Relaxed structures from a DFT study of cleavage through a sheet of Bi on Cu sites in the (111) plane of Cu (Fm-3m); 2.01 Bi per nm² or 1 per 9 primitive cells of the plane, neutral cell, cut between atomic planes 2.06 Å apart

They can include metastable forms, forms that only their symmetry keeps from distorting, and reference structures, such as a clean host or a free molecule. Many lattices were held, and may come from another functional. Learned potentials proposed many of the starting structures, and made any amorphous part.

A slab (1 Bi and 62 Cu atoms), relaxed in r2SCAN with the first 9 atoms held:
63
Lattice="7.5801 0 0 3.7901 6.5646 0 0 0 24.9" pbc="T T F"
Cu 1.263 0.729 12.439
Cu 3.79 0.729 12.439
Cu 6.317 0.729 12.439
Cu 2.527 2.918 12.439
Cu 5.053 2.918 12.439
Cu 7.58 2.918 12.439
Cu 3.79 5.106 12.439
Cu 6.317 5.106 12.439
Cu 8.844 5.106 12.439
Cu 1.263 0.729 6.291
Cu 3.79 0.728 6.286
Cu 6.316 0.728 6.286
Cu 2.525 2.919 6.286
Cu 5.053 2.918 6.289
Cu 7.581 2.919 6.286
Cu 3.788 5.106 6.286
Cu 6.318 5.106 6.286
Cu 8.844 5.106 6.29
Cu 2.526 1.458 8.33
Cu 5.053 1.459 8.33
Cu 7.581 1.458 8.33
Cu 3.79 3.647 8.33
Cu 6.317 3.647 8.33
Cu 8.844 3.647 8.334
Cu 5.053 5.836 8.33
Cu 7.58 5.835 8.334
Cu 10.107 5.835 8.334
Cu 0.002 0.001 10.383
Cu 2.525 0.001 10.383
Cu 5.053 0 10.385
Cu 1.263 2.186 10.383
Cu 3.791 2.189 10.382
Cu 6.316 2.189 10.382
Cu 2.527 4.376 10.385
Cu 5.053 4.375 10.382
Cu 7.58 4.376 10.385
Cu 2.527 1.459 14.493
Cu 5.053 1.455 14.506
Cu 7.58 1.459 14.493
Cu 3.787 3.649 14.506
Cu 6.32 3.649 14.506
Cu 8.844 3.648 14.504
Cu 5.053 5.835 14.493
Cu 7.581 5.834 14.504
Cu 10.106 5.834 14.504
Cu 3.786 2.186 16.544
Cu 6.321 2.186 16.544
Cu 8.844 2.192 16.539
Cu 5.053 4.381 16.544
Cu 6.32 6.563 16.539
Cu 11.367 6.563 16.539
Cu 7.599 4.387 16.564
Cu 10.088 4.387 16.564
Cu 8.844 6.543 16.564
Cu 1.263 0.729 18.559
Cu 3.776 0.754 18.582
Cu 6.331 0.754 18.582
Cu 2.541 2.893 18.582
Cu 5.053 2.918 18.562
Cu 7.566 2.893 18.582
Cu 3.818 5.106 18.582
Cu 6.289 5.106 18.582
Bi 8.844 5.106 19.58

A periodic cell of the crystal with a sheet of the guest (1 Bi and 62 Cu atoms), relaxed in r2SCAN with its height free:
63
Lattice="7.5801 0 0 3.7901 6.5646 0 -1.2634 0.7294 14.6302" pbc="T T T"
Cu 1.266 0.728 1.09
Cu 3.786 0.728 1.09
Cu 6.317 0.74 1.071
Cu 5.062 2.913 1.069
Cu 7.571 2.913 1.071
Cu 6.316 5.11 1.09
Cu 2.526 2.859 1.19
Cu 3.841 5.136 1.19
Cu 8.792 5.135 1.191
Cu 2.525 1.445 3.197
Cu 5.053 1.46 3.156
Cu 7.578 1.46 3.158
Cu 3.797 3.643 3.186
Cu 6.315 3.647 3.156
Cu 8.835 3.643 3.188
Cu 5.064 5.844 3.197
Cu 7.566 5.843 3.198
Cu 10.106 5.844 3.188
Cu 1.261 2.185 5.244
Cu 3.792 2.186 5.238
Cu 6.318 2.188 5.223
Cu 2.528 4.376 5.244
Cu 5.056 4.376 5.238
Cu 7.577 4.374 5.24
Cu 3.791 6.568 5.244
Cu 8.843 6.569 5.24
Cu 6.315 6.566 5.258
Cu 1.263 0.73 7.317
Cu 3.788 0.732 7.302
Cu 6.319 0.732 7.297
Cu 2.527 2.914 7.3
Cu 5.055 2.917 7.282
Cu 7.579 2.914 7.297
Cu 3.793 5.108 7.3
Cu 6.314 5.106 7.302
Cu 8.843 5.106 7.297
Cu 5.055 1.473 9.343
Cu 3.804 3.639 9.342
Cu 6.306 3.639 9.343
Cu 0.002 1.458 9.383
Cu 2.527 1.457 9.385
Cu 1.264 3.638 9.352
Cu 2.535 5.839 9.352
Cu 5.055 5.835 9.385
Cu 7.573 5.839 9.354
Cu 2.578 4.347 11.349
Cu 7.529 4.346 11.351
Cu 8.844 6.624 11.351
Cu 1.264 2.178 11.469
Cu 3.794 2.19 11.45
Cu 6.314 2.19 11.45
Cu 5.054 4.372 11.45
Cu 3.799 6.57 11.469
Cu 6.308 6.569 11.471
Cu 1.263 0.73 13.602
Cu 3.747 0.805 13.586
Cu 6.36 0.805 13.585
Cu 2.57 2.842 13.584
Cu 7.537 2.842 13.585
Cu 5.054 2.917 13.568
Cu 3.877 5.106 13.584
Cu 6.23 5.106 13.586
Bi 8.844 5.106 13.585
